DFT results

HSE06 gives a (010)-oriented film of Pt2B (around 8 angstroms thick, outermost platinum swapped out for palladium) a calculated band-gap energy of 0.0 eV. GGA-PBEsol predicts that the point defect Pt(Pd) in trigonal Co5Pd in No. 164 (Pt doping level: 25%) has a N(E) within ~0.4 eV of E_F of 0.976 states/eV per atom, a spin polarization near E_F of -49.76 %, a net spin magnetization integrated over the cell of 33.67 Bohr magnetons and a largest local spin magnetic moment μ_spin of 1.809 Bohr magnetons. r²SCAN gives tetragonal Cs2PoCl2Br4(101) surface in No. 139 (6.3 Å thick film) a calculated direct band gap of 3.385 eV. r²SCAN gives tetragonal Al3B2As5 in No. 119 a length of lattice vector a of 3.728 Å and a lattice constant c of 27.31 Å.